Computed values

crystal	space group	functional	maximum longitudinal piezoelectric coefficient e_33* [C/m²]	maximum longitudinal piezoelectric strain coefficient [pC/N]	maximum piezoelectric strain constant in shear [pC/N]	hydrostatic d coefficient magnitude [pC/N]	longitudinal g_max [mV m/N]	square of the maximum thickness-mode electromechanical coupling factor [%]
Zn₃TeO₆	R3	DFT (r2SCAN)	0.85	4.4	8.9	2.9	37.6	1.5
Mg₂AlTaN₄	Pmn2₁	DFT (r2SCAN)	1.66	15.3	16.9	4.1	122	13.4
Zn₃WN₄	I-42m	DFT (r2SCAN)	0.38	2.1	4.2	0.0	18.9	0.5
ordered Cd₀.₅Zn₀.₅S	Pmn2₁	DFT (r2SCAN)	0.41	6.1	9.0	0.2	71.7	1.8